Simulation summary

Within HSE06, a complex of a vacancy on the O sublattice and a Sr atom occupying a Zr lattice site ($\mathrm{V_{O}}$–$\mathrm{Sr_{Zr}}$) in baddeleyite (zirconium(IV) oxide) (charge -1, spin 1/2, on the O site with 3 Zr at a mean 2.09 Å, about C1 symmetry, nucleus: Zr with 7 O at 2.04 to 2.29 Å, 3.53 Å from the atom with the most spin) (remark: not checked against measurements) is found to have a quadrupole coupling eQVzz/h of ⁹¹Zr of -22.4 MHz and a field-gradient asymmetry η of 0.66.
Within HSE06, a complex of interstitial H and a La atom occupying a Hf lattice site ($\mathrm{H_{i}}$–$\mathrm{La_{Hf}}$) in hafnium zirconate (space group Pc, monoclinic) (polar orthorhombic phase, Hf and Zr in alternate (001) planes, charge -1, spin 1/2, about C1 symmetry, nucleus: Zr with 7 O at 2.07 to 2.30 Å, with the most spin) (remark: not checked against measurements; this charge is never the stable one) is found to have a quadrupole coupling eQVzz/h of ⁹¹Zr of 38.1 MHz and a field-gradient asymmetry η of 0.52.